Calculated properties

* SnSiO4 [Cmmm, orthorhombic], at 10 GPa: PET-OMat-S+D3(BJ) (machine-learned potential) atomic volume 10 Å³ per atom
* Ba2MgCu [R3m, rhombohedral], on the lattice of Ba2MgPd: optB88-vdW density of electronic states g(E) within roughly 0.2 eV on either side of the Fermi level 0.916 states/eV per atom, mean Fermi speed 3.420 10⁵ m/s
* Rh5Ru [P4/mmm, tetragonal]: HSE12s+SOC density of electronic states g(E) within roughly 0.2 eV on either side of the Fermi level 0.821 states/eV per atom
* AgBGeO4 [I-4, tetragonal]: r2SCAN calculated bandgap energy 2.3 eV
* Rh2NiIn4 [I4/mmm, tetragonal]: HSE06 lowest optical phonon frequency at Γ (imaginary shown as negative) 41.82 cm^-1
* Sc2InGaN4 [C2/m]: PBEsol atomic volume 11 Å³ per atom
* Li2LuYSe4 [P2/m, monoclinic]: r2SCAN lowest optical phonon frequency at Γ (imaginary shown as negative) 65.03 cm^-1, average ε_∞ 6.049, polarization-averaged long-wavelength refractive index 2.459
* LaNi4Zn [Cmmm]: HSE06 atomic volume 15 Å³ per atom
* Ba4Zr3PbO12 [Im-3m], +1.6% uniaxial strain along [111]: r2SCAN+rVV10 atomic volume 15 Å³ per atom
* ScGaAl2N4 [P3m1], at 3 GPa: PET-OMat-S (machine-learned potential) direction-averaged lattice contribution to the thermal conductivity at 300 K 66.82 W/m-K, in-plane (⊥ c) lattice thermal conductivity at 300 K 84.96 W/m-K, lattice thermal conductivity κ_L along c at 300 K 30.55 W/m-K, direction-averaged lattice contribution to the thermal conductivity at 300 K with every element isotopically pure 68.33 W/m-K
* LiInSeTe [R3m, rhombohedral]: PET-OMat-S (machine-learned potential) compression modulus 20 GPa
* CsBrF2 [P63/mmc, hexagonal]: LDA orientationally averaged effective hole mass (harmonic average) 2.668 m_e, single-crystal elastic constant C11 28.05 GPa, single-crystal elastic constant C12 19.24 GPa, single-crystal elastic constant C13 14.86 GPa, single-crystal elastic constant C33 13.75 GPa
* LuNi2Si2 [I4/mmm, tetragonal], +2% uniaxial strain along [100]: HSE03+SOC atomic volume 15 Å³ per atom
* Na2TaBiO6 [R3, rhombohedral]: v2-sregTM conduction-band effective mass 0.47 m_e
* Zn6S3TeSe2 [C2, monoclinic]: LDA conduction-band effective mass 0.11 m_e
* RhPdZnGe [P4mm, tetragonal]: BEEF-vdW atomic volume 15 Å³ per atom
* Ti2AlN [P63/mmc, hexagonal]: r2SCAN electrical resistivity at 300 K 18 uOhm cm [observed: resistivity 25 μΩ cm (ceramic)]
* Li2ZnSiTe4 [I-42m, tetragonal]: LAK calculated lowest direct bandgap 1.526 eV
* Ga4AlInN4SbP [Cm, monoclinic]: r2SCAN atomic volume 15 Å³ per atom
* LiNaMoS4 [I-4, tetragonal]: HSE06 calculated lowest direct bandgap 2.562 eV
* SrMgPd2Ga [I-4m2, tetragonal]: r2SCAN+rVV10 E_f -0.6 eV/atom
* Hf4W [I4/m, tetragonal]: PET-OMat-S (machine-learned potential) lowest optical phonon frequency at Γ (imaginary shown as negative) 47.41 cm^-1
* Sc2CoAl8 [P4/mmm, tetragonal]: r2SCAN density of electronic states g(E) within roughly 0.4 eV on either side of the Fermi level 0.315 states/eV per atom
* LiRhF4 [Cmmm, orthorhombic], +2.4% uniaxial strain along [010], other dimensions held: HSE06 lowest optical phonon frequency at Γ (imaginary shown as negative) 71.23 cm^-1